Simulation summary

PBE0 gives Cu3AgZn2Ge2Se8 [C2] (remark: doubtful: it includes the strain energy of another functional's geometry) an energy of mixing from Ag2ZnGeSe4 and Cu2ZnGeSe4 in the I-42m structure of 7.610 meV/atom.